{"compound": "bare W(110) surface", "system": "ordered monolayer of the thiol C18H38S (R-SH → RS* + ½ H2, R = octadecyl), areal density 3.54 nm⁻², 1-molecule supercell", "method": "r²SCAN+rVV10 on rev-vdW-DF2 geometries", "remark": "not checked against measurements", "energy of reaction per attached molecule starting from the unfunctionalised substrate and the gas (negative if downhill) [eV]": -4.07, "surface work function prior to functionalisation [eV]": 5.02}
{"compound": "bare Ti(0001)", "system": "ordered monolayer of the amine C6H7N (R-NH2 → RNH2*, R = phenyl), 4.49 molecules per nm², 2 per cell", "method": "r²SCAN+rVV10 on rev-vdW-DF2 geometries", "remark": "not checked against measurements; r2SCAN+rVV10's magnetism here may be an artefact; not every molecule is bonded to the surface; a ring has leant over, and binds through its carbons; without spin, though the layer may be magnetic", "energy of reaction per attached molecule starting from the unfunctionalised substrate and the gas (negative if downhill) [eV]": -2.47}
{"compound": "diamond(111) surface whose top C atoms each carry one H", "system": "ordered monolayer of the alkene C12H7F17 (C-H* + R-CH=CH2 → C-CH2CH2R*, R = 1H,1H,2H,2H-perfluorodecyl), areal density 3.04 nm⁻², 1-molecule supercell", "method": "rev-vdW-DF2", "remark": "not checked against measurements", "energy of reaction per attached molecule starting from the unfunctionalised substrate and the gas (negative if downhill) [eV]": -1.01, "monolayer formation energy per unit area from the uncoated surface and the gas (negative if favourable) [eV/nm²]": -3.1}
{"compound": "rutile TiO2, clean (110) surface", "system": "ordered monolayer of the carboxylic acid C8H8O2 (R-COOH → RCOO* + H*, R = benzyl, H* on a surface anion), areal density 3.49 nm⁻², 2-molecule supercell", "method": "rev-vdW-DF2", "remark": "not checked against measurements; sensitive to the slab's thickness", "energy of reaction per attached molecule starting from the unfunctionalised substrate and the gas (negative if downhill) [eV]": -2.01, "monolayer formation energy per unit area from the uncoated surface and the gas (negative if favourable) [eV/nm²]": -7.0}
{"compound": "bare Co(0001) surface", "system": "ordered monolayer of the alkyne C20H38 (R-C≡CH → RCC* + ½ H2, R = octadecyl), areal density 3.81 nm⁻², 1-molecule supercell", "method": "rev-vdW-DF2", "remark": "not checked against measurements", "energy of reaction per attached molecule starting from the unfunctionalised substrate and the gas (negative if downhill) [eV]": -3.50, "monolayer formation energy per unit area from the uncoated surface and the gas (negative if favourable) [eV/nm²]": -13.3, "surface work function prior to functionalisation [eV]": 5.22}
{"compound": "clean MgO(100) surface", "system": "ordered monolayer of the carboxylic acid C7H6O2 (R-COOH → RCOO* + H*, R = phenyl, H* on a surface anion), areal density 3.79 nm⁻², 2-molecule supercell", "method": "rev-vdW-DF2", "remark": "not checked against measurements", "energy of reaction per attached molecule starting from the unfunctionalised substrate and the gas (negative if downhill) [eV]": -1.79, "monolayer formation energy per unit area from the uncoated surface and the gas (negative if favourable) [eV/nm²]": -6.8}
{"compound": "bare Mo(110) surface", "system": "ordered monolayer of C6H6O (R-OH → RO* + ½ H2, R = phenyl), areal density 4.77 nm⁻², 2-molecule supercell", "method": "BEEF-vdW on rev-vdW-DF2 geometries", "remark": "not checked against measurements", "energy of reaction per attached molecule starting from the unfunctionalised substrate and the gas (negative if downhill) [eV]": -1.58, "surface work function prior to functionalisation [eV]": 4.80}
{"compound": "bare Ni(111) surface", "system": "ordered monolayer of the alcohol C8H18O (R-OH → RO* + ½ H2, R = octyl), areal density 3.85 nm⁻², 1-molecule supercell", "method": "BEEF-vdW on rev-vdW-DF2 geometries", "remark": "not checked against measurements", "energy of reaction per attached molecule starting from the unfunctionalised substrate and the gas (negative if downhill) [eV]": -0.75, "surface work function prior to functionalisation [eV]": 5.28}